Simulation summary

- ThU₂Sb₂N₃ in P4/nmm, No. 129: r²SCAN (remark: the magnetic order is undecided) magnetic moment 0.36 μB per atom
- BaThAs2 in R-3m: r2SCAN+rVV10 enthalpy of formation -1.59 eV/atom